{"compound": "FeB-type hafnium monosilicide(210) surface", "method": "r²SCAN", "adsorption energy of H by r2SCAN [eV]": -0.20}
{"compound": "Sc2V3O8", "space_group": "C2/m, No. 12", "method": "HSE", "calculated band gap [eV]": 0.00}
{"compound": "ScInTe3", "space_group": "Cmc21", "method": "HSE06+D3", "net moment [μB per atom]": 0.00}
{"compound": "KBO2", "space_group": "R-3c", "method": "r²SCAN+rVV10", "net moment [μB per atom]": 0.00}